HISS run on TiIrCu4 [F-43m], +1.2% (001) biaxial strain finished: calculated band gap = 0.0 eV
PBEsol run on Mn2Fe2Ni3 [Imm2] (remark: doubtful) finished: enthalpy of formation = 0.0 eV atom⁻¹
r²SCAN run on Ra2SH2 [I4/mmm] finished: strong-absorption onset (α = 10 μm⁻¹) = 3.740 eV, reflectivity R(λ = 589 nm) = 14.89 %, n(589 nm) = 2.257, extinction coefficient at 589 nm = 0.000, n(193 nm) = 2.006, extinction coefficient at 193 nm = 1.461
SevenNet-0 (machine-learned potential) run on MgAg2Zn6 [C2/m] finished: V/N = 16 Å3/atom
PBEsol run on RhCu [Pm-3m] finished: net magnetic moment μ = 0.4 μB per atom
r²SCAN run on Ag6CdGe [P4/mmm] finished: V/N = 18 Å3/atom
HSE06 run on Fe7Sn [I4/mmm] finished: net magnetic moment μ = 2.4 μB per atom
PBEsol+D3(BJ) run on KLiTlSb [R3m] finished: lowest ω_opt(Γ) (< 0 if imaginary) = 90.76 cm⁻¹